crystal	space group	system	method	remark	result
amorphous indium gallium zinc oxide with an atomic ratio of In:Ga:Zn = 1:1:4	-	O atom (bonded to 1 In, 1 Ga and 2 Zn; to 1 Ga and 2 Zn without the defect; 3.33 Å from the defect) at interstitial H (charge -1; as a hydroxyl; nearest metals Zn at 2.4 Å, Ga at 2.6 Å, Zn at 2.6 Å, Ga at 2.7 Å and Zn at 2.8 Å)	LAK on r2SCAN geometries	such values missed their lab check; a learned potential made the glass; the structure isn't a minimum in HSE06; it may ionize in a larger cell; metals trap two of the electrons, and in HSE06 such forms are almost never as stable as charge +1; includes a lasting rearrangement of the glass	quadrupole coupling C_Q of ¹⁷O -2.74 MHz
(100)-oriented aluminum with 12.6 × 10¹⁴ fluorine atoms/cm² added to its bare surface	-	recoil ejection of Al from the surface, kick along the outward normal to the Al atom, which has 6 Al-F and 2 Al-Al bonds to the surface and lies 1.16 Å below the highest atom, 1.27 nm² cell at 0 K	r2SCAN molecular dynamics	this method missed its lab check on differences between elements' cohesive energies; it probably has to squeeze past another atom	threshold recoil energy 12.8 eV; ratio of the threshold recoil energy to the frozen-atom removal energy 1.00
O-covered Ir(100) at a coverage of 20.4 O atoms/nm², starting from the clean surface	-	removal of one surface atom as Ir(g), surface area of 1.18 nm² per cell	rev-vdW-DF2//r2SCAN+rVV10	not checked against measurements; a rebuilt layer, which a real surface needn't reach; an upper bound; r2SCAN+rVV10's magnetism here may be an artefact; this coverage is unstable against its neighbours, or a lower structure was missed	removal energy (at the easiest site found, with any ligands taken from the surface) 7.57 eV
InAl3As4	No. 215	Zn(In), atomically ordered alloy	DD-RSH-CAM	-	distance from the Zn atom to its nearest neighbour, As (charge -1) 2.48 Å; displacement of the Zn atom from the lattice site (charge -1) 0.00 Å
sapphire (Al2O3)	-	Ta(i), net magnetization 1 μB (q = +4), 0 μB (q = +3)	HISS	the same atoms are lower as another defect; a lower electronic state was found; an unsure charge correction; such values missed their lab check	relaxation energy (charge +4, from the geometry of charge +3) 1.54 eV; relaxation energy (charge +3, from the geometry of charge +4) 2.61 eV
amorphous ternary oxide containing indium and gallium in a mole ratio of 1 to 5	-	H atom (of a hydroxyl; nearest O at 0.987 and 1.87 Å; its O has Ga at 2.03 Å (which has 3 O), Ga at 2.05 Å (5 O), Ga at 2.18 Å (5 O)) at interstitial H (charge -1; as a hydroxyl; nearest metals Ga at 2.5 Å, Ga at 2.5 Å, Ga at 2.6 Å, Ga at 2.6 Å and Ga at 3.0 Å)	LAK on r2SCAN geometries	such values missed their lab check, which had only other elements; a learned potential made the glass; metals trap two of the electrons, and in HSE06 such forms are almost never as stable as charge +1	quadrupole coupling C_Q of ²H 0.227 MHz; field-gradient asymmetry η 0.02
the gas-phase silylation Cu(P(CH3)3)(acac) + Si2H6 → Cu(P(CH3)3)(SiH3) + SiH3OC(CH3)(CHC(CH3)(O))	-	acac: acetylacetonate	ωB97M-V//ωB97X-D3(BJ)	not checked against measurements	activation enthalpy at 298 K (from separated reactants, singlet path) 60.0 kJ/mol
amorphous indium gallium zinc oxide with an atomic ratio of In:Ga:Zn = 1:1:2	-	O atom (bonded to 2 Ga and 1 Zn; 3.37 Å from the defect) at interstitial H (charge -1; as H on metal; nearest metals Zn at 1.7 Å, Ga at 1.7 Å, Zn at 2.6 Å, Ga at 3.2 Å and In at 3.3 Å)	LAK on r2SCAN geometries	such values missed their lab check; a learned potential made the glass; usually not the lowest form at this charge; includes a lasting rearrangement of the glass	quadrupole coupling C_Q of ¹⁷O 4.95 MHz
H at the coincidence interface of Cu(111) with N-terminated wurtzite AlN(000-1)	-	most stable interstitial site that displaces no host atom, one solute atom per 0.72 nm², matched at 13:9 surface cells, rotated by 13.9°, AlN strained by -2.2% and -2.2%	r²SCAN	not checked against measurements; an idealized interface, with no sites tried inside the AlN; the cell's two interfaces act on each other across the thin layer	segregation energy from an interstitial site in bulk Cu (negative if bound) -0.48 eV
beta-Ga2O3	C2/m	K on Ga's site, octahedral Ga site, charge -2, no free-carrier scattering, averaged over directions	PBEsol (partly with r2SCAN force constants) + T-matrix and Boltzmann transport	the same calculation in r2SCAN missed its lab check on dopants that give free carriers; the defect's scattering is probably a little low	threshold defect concentration (lowering the lattice thermal conductivity at 300 K by 10%) 3.2e+19 cm⁻³; threshold defect concentration (lowering the lattice thermal conductivity at 300 K by 50%) 5.3e+20 cm⁻³
wurtzite ZnO	P63mc	interstitial Ni, charge +2, 2 unpaired electrons	r²SCAN	-	distance from Ni to O (the 3 nearest O) 2.06 Å; stretching force constant between Ni and O (the 3 nearest O) 3.9 eV/Å²; distance from Ni to O (the 4th to 6th nearest O) 2.23 Å; stretching force constant between Ni and O (the 4th to 6th nearest O) 0.5 eV/Å²; distance from Ni to Zn (the 3 nearest Zn) 2.38 Å; stretching force constant between Ni and Zn (the 3 nearest Zn) 6.2 eV/Å²
AlN	-	Zr(Al)-H(i) pair, charge 0, Cs symmetry, local vibrational mode: the 2nd highest of 3	HSE06 at r2SCAN's lattice	-	harmonic wavenumber 1452 cm-1
cristobalite-like GeSe2	I-42d	Ir on Ge's site	r2SCAN+rVV10 with HSE06 band edges	spin-orbit coupling matters here, and is left out; less sure for a partly filled d or f shell	transition level above valence band (+1/0) 0.72 eV; transition level below conduction band (+1/0) 1.66 eV; transition level above valence band (0/-1) 1.23 eV; transition level below conduction band (0/-1) 1.14 eV
Mo_i in amorphous Hf2Si2O5N2	-	q = +3 e, Fermi level in mid-gap, arithmetic mean over the global-minimum sites of the cells	r2SCAN+rVV10 on r2SCAN geometries	not checked against measurements; a learned potential made the glass	solution energy (against bulk Mo) 2.14 eV; solution energy (against a free Mo atom) -3.85 eV
Ti/W(110), single adatom at a close-packed step	-	-	r2SCAN+rVV10	the slab's magnetism may be an artefact	energy at the step's foot relative to the terrace -0.618 eV
reaction Ni(Me-amd)2(g) + 2 HCHO(g) → Ni(s) + 2 C2H2(g) + 4 HCN(g) + 2 CO(g) + 7 H2(g)	-	Me-amd: N,N'-dimethylacetamidinate	ωB97M-V with measured sublimation enthalpies	this method missed its lab check	reaction enthalpy at 298 K 9.21 eV
RuSi	No. 221	Br(i) migration, Br kick-out mechanism on the Si sublattice, rate-limiting saddle for three-dimensional diffusion, 3 Si and 6 Ru around Br, host Si relaxed off-site	r²SCAN	rough, from a coarse k-mesh	relaxation volume 34.2 Å³
a 6-atom Rh cluster on Si(111), with one CH3 on each top Si atom	-	lowest flat-lying form	r2SCAN+rVV10	an atom lies within the surface; the lowest form lies wholly beneath the top layer; the flat form isn't level	shortest Rh-Rh distance within the cluster 2.76 Å; shortest distance to a surface Si atom 2.30 Å; net Hirshfeld spin moment on the cluster 0.0 μB; adhesion energy against the free cluster frozen in this shape (positive if bound) 24.59 eV
bare β-Si3N4(10-10)	-	surface Si atom (bonded to 3 N, and to Cl of the adsorbate; 0.3 Å above the adsorbate-free surface's top heavy atom) beside intact adsorbed SiH2Cl2, coverage 0.76 per nm²	PBEsol ΔSCF on r2SCAN+rVV10 geometries	its lab check passed, but had no case like this; at best metastable, as a reacted form is lower	core-level Si 2p3/2 binding energy (from the vacuum level of the adsorbate-free surface, calibrated to one measured line) 108.12 eV; core-level Si 2p3/2 binding-energy shift (relative to the substrate's own line) 0.85 eV
Co substituting for Al at the NiAl(110)/Si-terminated 3C-SiC(111) coincidence interface	-	area per solute 1.16 nm², supercell with 10:14 surface cells, rotation angle 10.9°, in-plane strains in SiC of 1.4% and -0.6%	RPBE	not checked against measurements; an idealized interface, with no sites tried inside the SiC	segregation energy from a substitutional site in bulk NiAl (negative if bound) (most stable site) -0.34 eV
Ge vacancy near the interface of HfO2/SiO2 on Si0.75Ge0.25(001) strained in-plane to Si	-	1.7 Å deep in Si0.75Ge0.25 at the lower interface 4, Si0.75Ge0.25(001)/SiO2, 4 Si neighbours	HISS	one site in one model; the defect moves or rebonds away from this site; includes a wider rearrangement of the stack; its rebonding leaves an atom further out short of a bond; not converged with the cell's size; the same calculation in HSE06 missed its lab check	effective correlation energy U (charge +1) -0.63 eV
H_i defect in amorphous In-Hf oxide, cation ratio In:Hf = 5:1	-	N = 155 atoms, sample 6, EF − E_CBM = 0, with respect to ½H2	HISS	a learned potential made the glass; the activation energy is too high, to judge by measurements on In-Ga-Zn oxides	lowest formation energy plus long-range migration barrier (charge +1) 0.68 eV
hydroxyl-covered monoclinic HfO2(001) with a bridging OH density of 7.6 × 10¹⁴ cm⁻²	-	Br atom (bonded to Hf of the surface; accepting 3 H bonds from O) of reacted HBr (split into Br (on Hf) and H (on O)), θ = 0.95 nm⁻²	r2SCAN ΔSCF on r2SCAN+rVV10 geometries	its lab check passed, but had no case like this; other products may be lower	core-level Br 3d5/2 binding energy (from the vacuum level of the adsorbate-free surface, calibrated to one measured line) 73.49 eV
MoBr4 adsorbed on a silicon-terminated Mo3Si(110) slab precovered with 7.4 chlorine atoms per nm²	-	in-plane cell area 1.35 nm²	rev-vdW-DF2	this method missed its lab check on clean surfaces; the layer rearranges into a higher form than its reference, and a lower one may exist	adsorption energy (negative if bound) -0.91 eV